Simulation summary

With PET-OMAD-S (machine-learned potential), we obtain for Ag₂Ge₂O₃ in R3̄m a volume of 14.2 Å³ per atom.
Calculations on Sn₅Ge₇ in C2 (+3% (010) biaxial strain) with r2SCAN yield a volume of 26.1 Å³ per atom.
With r2SCAN, we obtain for ZrTa₂C₃ in P3̄m1 (under uniaxial strain of +0.8% in the [0001] direction) an average lateral strain of -0.194 %.
Calculations on ordered Ge₀.₇₅Si₀.₂₅ in R3m (-1.5% (0001) biaxial strain) with LDA (remark: without LO-TO splitting) yield an ω_max(Γ) of 415 cm^-1.